zirconium dioxide, (100)-oriented film, about 8 Å thick, with selenium in place of the outermost oxygen by GGA-PBE (remark: doubtful: the cells may differ in a second way, such as a distortion that only some of them made, so their differences needn't come from the stated change) => electron affinity 4.6 eV
wurtzite ZnSe in P63mc, (11-20) surface, 4.0 Å film by GGA-PBEsol => electron affinity 3.3 eV [observed: ZnSe (F-43m): electron affinity = 4.09 eV (approximate value)]
SbPO4, sheet by GGA-PBEsol => electron affinity 2.3 eV
BAl2P2As in Imm2, (100) surface, 5.5 Å film by GGA-PBEsol => electron affinity 5.2 eV
zinc germanium nitride in R3m, (112̄0) slab, slab thickness = 8.1 Å by GGA-PBEsol => electron affinity 5.2 eV
In₂PSb in R3m, (112̄0) slab, slab thickness = 8.7 Å by GGA-PBE => electron affinity 3.9 eV
disilicon dinitride oxide in Cmc2₁, (010) slab, slab thickness = 11.0 Å by r2SCAN+rVV10 => electron affinity 3.1 eV
CdMgS₂, (112̄0)-oriented film, roughly 8 Å in thickness, a {110} face of the cubic parent, outermost sulfur substituted with tellurium by HSE06@PBE => electron affinity 3.4 eV
GeSb₂Se₄ in R3m, atomically thin sheet, layer number N = 1 by rev-vdW-DF2 (remark: doubtful) => electron affinity 5.7 eV
SnSiGe₂ in P3m1, (112̄0) slab, 8.2 Å film with H-terminated surfaces by r²SCAN => electron affinity 3.4 eV
rocksalt potassium fluoride, (001) slab, slab thickness = 10.6 Å by LDA => electron affinity 1.0 eV
Al₂Ga₂PAs₃ in R3m, (112̄0) slab, slab thickness = 5.9 Å by LDA => electron affinity 5.3 eV
ZnTiSb2 in R3m, sheet, 2 layers by LDA (remark: doubtful) => electron affinity 4.6 eV
MgAgAs-type PtTiGe, (110) slab, slab thickness = 10.6 Å by GGA-PBE => electron affinity 4.2 eV
AlBN₂, atomically thin sheet by PBE+D3(BJ) => electron affinity 2.0 eV
Al₅P₂As₃ in R3m, (112̄0) slab, slab thickness = 4.0 Å by AM05 => electron affinity 3.6 eV